First-principles data

DFT-HSE06 run on HgPd2F6 (R3) finished: formation energy = -1.36 eV per atom
DFT-r2SCAN run on AuGa (Pm3̄m) finished: formation energy = 0.01 eV per atom
r²SCAN+rVV10 run on CuSe₂Cl (P2₁/c) finished: formation energy = -0.38 eV per atom
r²SCAN+rVV10 run on Li₃AgGe (P6₃mc) finished: formation energy = -0.26 eV per atom
DFT-r2SCAN run on Ba₃VO₅ (I4/mcm) finished: formation energy = -2.95 eV per atom
DFT-r2SCAN run on RbCu₄As₂ (R3̄m), no spin finished: formation energy = -0.21 eV per atom
r²SCAN+rVV10 run on Ca4SiSBr2 (Imma) finished: formation energy = -1.65 eV per atom
DFT-r2SCAN run on HgHf(BO₃)₂ (R3̄) finished: formation energy = -2.50 eV per atom
DFT-HSE06 run on FrCuF₃ (C2/c) finished: formation energy = -2.25 eV per atom
r²SCAN+rVV10 run on ScBr₃ (R3̄) finished: formation energy = -1.95 eV per atom [lab value: formation enthalpy -743.1 kJ/mol, or -1.925 eV/atom (298 K)]
DFT-r2SCAN run on Ti₂Co₃Si (R3̄m) finished: formation energy = -0.48 eV per atom
DFT-PBE run on Na₄VO₄F (Cc) finished: formation energy = -2.26 eV per atom
DFT-r2SCAN run on Na₃BS₃ (C2/c) finished: formation energy = -1.13 eV per atom
DFT-r2SCAN run on Ra₂LaBiO₆ (I4/m) finished: formation energy = -2.55 eV per atom
DFT-PBE run on ZrI2Cl2 (P2/m) finished: formation energy = -1.31 eV per atom
r²SCAN+rVV10 run on SnTaS₂ (P6₃/mmc) finished: formation energy = -0.97 eV per atom
DFT-PBE run on Y₃ScO₆ (R3̄), no spin finished: formation energy = -3.57 eV per atom
r²SCAN+rVV10 run on NaTl4O2I (C2/c) finished: formation energy = -0.82 eV per atom
r²SCAN+rVV10 run on BaAl₂Te₄ (Ama2) finished: formation energy = -1.04 eV per atom
DFT-r2SCAN run on CdAs₄ (P2₁/c) finished: formation energy = -0.08 eV per atom
DFT-r2SCAN run on W₉O₂₅Cl₄ (Pc) finished: formation energy = -2.17 eV per atom
r²SCAN+rVV10 run on MgCr2S4 (Fd-3m) finished: formation energy = -1.25 eV per atom
DFT-r2SCAN run on Ca₂Cu₂ZnGe₃ (P2₁/m) finished: formation energy = -0.47 eV per atom
r²SCANh run on CaSbO₂I (Cmcm) finished: formation energy = -2.02 eV per atom